DFT results

Pt-Li compound Pt₃Li [Pm3̄m] by PW91 → Poisson's ratio (Hill) 0.312, longitudinal sound velocity vl (polycrystalline) 4.151 km s⁻¹, transverse wave speed cT in a polycrystalline solid 2.168 km s⁻¹, θD from the mean sound velocity 295.4 K
Ir-Pt compound Ir₃Pt [Pm3̄m] by DFT (PBE) → Poisson's ratio (Hill) 0.285, longitudinal sound velocity vl (polycrystalline) 4.910 km s⁻¹, transverse wave speed cT in a polycrystalline solid 2.691 km s⁻¹, θD from the mean sound velocity 364.1 K